Calculated properties

According to r²SCAN with half a core hole, an O atom (neighbours Zn at 1.98 Å (which has 4 O), In at 2.15 Å (6 O), In at 2.40 Å (6 O), In at 2.40 Å (5 O)) in low-density amorphous structure of InGaZnO$_4$ at 5.53 grams per cubic centimetre (pristine, quenched model 6, 1 eV broadening, energies calibrated against the measured ZnO peak) (remark: such values missed their lab check; a learned potential made the glass) has an onset of the O K-edge absorption (where the cross-section reaches 0.25 Mb) of 530.99 eV, a centroid of the O K-edge absorption (over 528 to 548 eV) of 538.26 eV, a peak energy of the O K-edge absorption (1st of 2 peaks) of 532.7 eV and a peak energy of the O K-edge absorption (2nd of 2 peaks) of 538.5 eV.